Computed values

SnCu2Mg(10-10) surface (space group P63/mmc, #194) | r²SCAN | surface formation energy 0.8 J/m^2
Ni4TiHf3Ge4(110) surface (space group P-43m, #215), no spin | r²SCAN | surface formation energy 2.5 J/m^2
Rh2Te (space group Pnma), (101) surface | PBEsol | surface formation energy 1.0 J/m^2
InTl2SbSe4(01-15) surface (space group R-3m, #166) | r²SCAN | surface formation energy 0.2 J/m^2